Calculated properties

We ran HISS on a (100) slab of Mg$_{3}$MoN$_{4}$ [C2/m, monoclinic] (9.0 Å thick film) and found that its computed E$_{g}$^dir is 4.003 eV. When the (110) surface of MnRuCoSn [F-43m] (6.4 Å film) is calculated with N12 (remark: doubtful: it includes the strain energy of another functional's geometry), the surface energy σ is 1.98 J/m². When a neutral Ga-on-In antisite defect (next to 1 Ga, 2 Se and 1 Te) in a sheet of In$_{2}$Ga$_{4}$Te$_{5}$Se (supercell of 36 atoms) is calculated with HSEsol, the computed widest gap in the density of states around E$_{F}$ is 2.082 eV and the computed energy gap between occupied and unoccupied states is 2.082 eV. When a (11$\bar{2}$0) slab of CoAu$_{3}$Al$_{6}$ [P3m1, trigonal] (6.3 Å thick film) is calculated with DFT-PBEsol, the work function Φ is 4.68 eV. We ran DFT (r2SCAN) on the (100) surface of Pb4SnSe2Te3 [I4mm] (4.4 Å film) and found that its surface energy σ is 0.19 J/m². We ran N12 on PbCd$_{3}$S$_{4}$ [Cm, monoclinic] and found that its formation energy from the elements is -0.45 eV atom⁻¹. When a 2D form of Sn$_{2}$ZnO$_{3}$ [Pmmn, orthorhombic] (2 ML) is calculated with r²SCAN+D3(BJ), the ionization potential is 4.68 eV. We ran hybrid DFT (HSE06) on a neutral P vacancy (next to 5 Re) in Re3P4 [P-1] (35-atom cell, Re-rich) (remark: doubtful: it includes the strain energy of another functional's geometry) and found that its ΔE$_{f}$ is 2.54 eV. When a neutral Y vacancy defect in a sheet of YSiTe$_{3}$ (vs. pure elements, 40 atoms/cell) is calculated with SevenNet-0+D3(BJ) (machine-learned potential), the ΔE$_{f}$ is 4.71 eV. We ran optPBE-vdW on stannite copper cadmium tin sulfide (remark: doubtful) and found that its computed widest gap in the density of states around E$_{F}$ is 0.377 eV. Experimentally, it has a band gap of 1.4 eV (tetragonal). When the (100) surface of CuZn2Al [I4/mmm] (3.8 Å film) is calculated with r²SCAN+D4, the work function Φ is 4.23 eV. We ran hybrid DFT (HSE06) on a (001) slab of MnPd$_{10}$ [C2/m, monoclinic] (11.8 Å thick film) and found that its computed energy gap is 0.00 eV. We ran MACE-MPA-0 (machine-learned potential) on substitutional Cd on the Cu site in AgCu$_{2}$I$_{4}$ [P$\bar{4}$2m, tetragonal] (on 1 of 8 sublattice sites) and found that its energy of substitution is -1.32 eV. When As substituting for Al (site 2 of 2) in D022 TaAl3 [I4/mmm] (1 in 27) is calculated with DFT-PBEsol, the energy of substitution is 1.09 eV. When a neutral Ru-on-W antisite defect in TiNbWRu [Pmmm, orthorhombic] (vs. pure elements, 32 atoms/cell) is calculated with PET-OMat-S (machine-learned potential), the ΔE$_{f}$ is -1.07 eV. We ran DFT (r2SCAN) on the (100) surface of MoIrAl [Imma] (13.7 Å film) and found that its computed energy gap is 0.00 eV. We ran PET-OMAD-S (machine-learned potential) on Cu$_{3}$PtCo$_{4}$O$_{8}$ [R$\bar{3}$m, rhombohedral] and found that its PtCoO$_{2}$–CuCoO$_{2}$ mixing energy (R$\bar{3}$m endmembers as reference) is 12.99 meV/atom. We ran DFT-PBEsol on a (100) slab of MgSbSe$_{2}$I [C2/m, monoclinic] (6.6 Å thick film) and found that its surface energy σ is 0.29 J/m². We ran hybrid DFT (HSE06) on Mg substituting for Ca in SrCa2Pt9 [C2/m] (1 in 6) and found that its energy of substitution is 1.17 eV. When substitutional In on the Mg site (site 2 of 2) in ordered Ba$_{2.5}$Ca$_{0.5}$Mg$_{2}$ [P4/mmm, tetragonal] (on 1 of 16 sublattice sites) is calculated with DFT-PBEsol, the energy of substitution is -0.90 eV. We ran hybrid DFT (HSE06) on Nb substituting for Sn in IrSn2 [Fm-3m] (1 in 16) and found that its electronic density of states near the Fermi level (within about 0.4 eV) is 0.314 states/eV per atom. When Ti$_{4}$InN$_{2}$S [Amm2, orthorhombic] is calculated with DFT (r2SCAN), the atomic volume is 13.3 Å^3/atom. When a neutral N interstitial in LaZrN2 [R-3m] (28-atom cell) is calculated with DFT-PBEsol, the electronic density of states near the Fermi level (within about 0.4 eV) is 0.245 states/eV per atom. When a 2D form of FeCuO [P4/nmm, tetragonal] (thickness 1 layer) is calculated with DFT (LDA) (remark: not the ground state), the electronic density of states near the Fermi level (within about 0.2 eV) is 0.790 states/eV per atom, the DOS spin polarization near E$_{F}$ is -57.85 % and the largest local magnetic moment (spin contribution) is 1.948 μB.